First-principles data

When a 4-layer stack of InSe in AbbA BccB AbbA BccB stacking (sites lettered from the bottom, anions in capitals, doped by two symmetric gates, carriers at 300 K, atoms held fixed) is calculated with r²SCAN+rVV10 (remark: not checked against measurements), the share of the carriers on layer 3 from the bottom with 1×10¹³ holes per cm² is 0.34, the share of the carriers on layer 4 from the bottom with 1×10¹³ holes per cm² is 0.16, the share of the carriers on layer 1 from the bottom with 0.3×10¹³ holes per cm² is 0.15, the share of the carriers on layer 2 from the bottom with 0.3×10¹³ holes per cm² is 0.34, the share of the carriers on layer 3 from the bottom with 0.3×10¹³ holes per cm² is 0.35 and the share of the carriers on layer 4 from the bottom with 0.3×10¹³ holes per cm² is 0.15.